Simulation summary

compound & symmetry & case & theory & remark & result \\
\hline
cubic ZrCu$_{4}$Mg & F-43m & - & r²SCAN & - & volume 14 Å³/atom \\
rhombohedral LiFeC$_{2}$O$_{6}$ & R-3 & - & GGA-PBEsol & not the ground state & shear modulus (Hill average) 43.48 GPa; Young's modulus (Hill average) 108.8 GPa; elastic constant C11 192.2 GPa; elastic constant C12 47.71 GPa; elastic constant C13 28.04 GPa; elastic constant C33 100.5 GPa \\
FeBSi & C2/m & - & BEEF-vdW & doubtful: it includes the strain energy of another functional's geometry & energy of formation -0.2 eV/atom \\
trigonal KMgIrCl$_{6}$ & P312 & constrained to the RbMgIrCl$_{6}$ lattice & optB88-vdW & doubtful & hole mass (harmonic mean over directions) 3.468 m_e \\